First-principles data

monoclinic NiAsS<sub>3</sub> (C2/m), cell parameters taken from NiPS<sub>3</sub> by GGA-PBE -> near-Fermi-level density of states (DOS, window half-width ≈ 0.2 eV) 0.780 states/eV per atom